DFT results

Within DFT (LDA), Hf2TiSiO8 (Cmm2, orthorhombic) ((001) plane strained biaxially by -3%) is found to have a hole mass (harmonic mean over directions) of 2.046 m_e.
C7H6P2 (P2_1, monoclinic) was studied in r²SCAN+D3(BJ) (remark: doubtful), where its hole mass (harmonic mean over directions) equals 2.982 m_e.
C10H6F6N2O2 (P-1, triclinic) (under 4 GPa) was studied in r²SCAN+D3(BJ), where its hole mass (harmonic mean over directions) equals 2.671 m_e.
Within DFT-r2SCAN, BeHgZn3S5 (Imm2) is found to have a hole mass (harmonic mean over directions) of 0.458 m_e.
Within GLLB-SC, Mg4WTe3O16 (C2, monoclinic) (remark: doubtful) is found to have a hole mass (harmonic mean over directions) of 6.223 m_e.
Within DFT-PBEsol, barium dititanate (Pnma, orthorhombic) ((100) plane strained biaxially by +1.5%) is found to have a hole mass (harmonic mean over directions) of 4.761 m_e, an energy relative to the unstrained cell of 3.501 meV/atom and a mean in-plane stress, positive in tension of 2.884 GPa.
NaAl2S3I (Cm, monoclinic) was studied in DFT (LDA) (remark: doubtful), where its hole mass (harmonic mean over directions) equals 0.692 m_e.
SrCaSnPbTe4 (P2/m, monoclinic) was studied in DFT-r2SCAN, where its hole mass (harmonic mean over directions) equals 0.295 m_e.
Within HSE06+D3(BJ), C16H4Cl4N4 (P-1, triclinic) ((010) plane strained biaxially by -0.5%) (remark: doubtful) is found to have a hole mass (harmonic mean over directions) of 1.537 m_e.
W4S2Te3Se3 (Pm, monoclinic) was studied in r²SCAN+rVV10, where its hole mass (harmonic mean over directions) equals 0.948 m_e, its shear modulus (Hill average) equals 37.27 GPa, its Young's modulus (Hill average) equals 89.33 GPa and its Poisson's ratio (Hill average) equals 0.199.
Within DFT-r2SCAN, CdSnCl6 (R-3, rhombohedral) (remark: doubtful) is found to have a hole mass (harmonic mean over directions) of 2.107 m_e.
Al5P3As2 (C2, monoclinic) (same cell size and shape as Ga5P3As2) was studied in DFT-r2SCAN, where its hole mass (harmonic mean over directions) equals 0.332 m_e.